DFT results

Compound, Symmetry, Theory, Result
La12Pd5Sn, Immm, r2SCAN, nearest neighbours (La–Pd) 2.87 Å; nearest neighbours (La–Sn) 3.54 Å
HfPd6Al, P4/mmm, r2SCAN, nearest neighbours (Pd–Pd) 2.75 Å; nearest neighbours (Pd–Al) 2.76 Å; nearest neighbours (Hf–Pd) 2.79 Å
CaRuZn, Imma, r2SCAN, nearest neighbours (Ru–Ru) 2.58 Å; nearest neighbours (Ru–Zn) 2.68 Å; nearest neighbours (Ca–Zn) 3.05 Å
AlFe2Rh5, Pbam, r2SCAN, nearest neighbours (Rh–Al) 2.48 Å; nearest neighbours (Fe–Rh) 2.56 Å
SbSe4Sn2, Fdd2, r²SCAN+rVV10, nearest neighbours (Sb–Se) 2.72 Å; nearest neighbours (Sn–Se) 2.78 Å
Ca3Fe2Hf2O12Si, I41/acd, r²SCAN+U, nearest neighbours (Si–O) 1.64 Å; nearest neighbours (Fe–O) 1.88 Å; nearest neighbours (Hf–O) 2.05 Å; nearest neighbours (Ca–O) 2.38 Å
Br8H2MoTl, P-1, r²SCAN+U+rVV10, nearest neighbours (H–Br) 1.46 Å; nearest neighbours (Mo–Br) 2.49 Å; nearest neighbours (Tl–Br) 2.92 Å
Sc2Ga2Te, R-3m, r2SCAN, nearest neighbours (Ga–Ga) 2.45 Å; nearest neighbours (Sc–Ga) 2.80 Å; nearest neighbours (Sc–Te) 2.98 Å
AlCuHg2S4, I-4, r2SCAN, nearest neighbours (Al–S) 2.27 Å; nearest neighbours (Cu–S) 2.30 Å; nearest neighbours (Hg–S) 2.57 Å
Ru2TaZr, Fm-3m, r2SCAN, nearest neighbours (Ta–Ru) 2.77 Å; nearest neighbours (Zr–Ru) 2.77 Å
LaNp2O9Rb3, P-3m1, r2SCAN, nearest neighbours (Np–O) 2.01 Å; nearest neighbours (La–O) 2.40 Å; nearest neighbours (Rb–O) 3.06 Å
BrCl5Cs2Mo, I4mm, r²SCAN+U+rVV10, nearest neighbours (Mo–Cl) 2.39 Å; nearest neighbours (Mo–Br) 2.59 Å; nearest neighbours (Cs–Br) 3.61 Å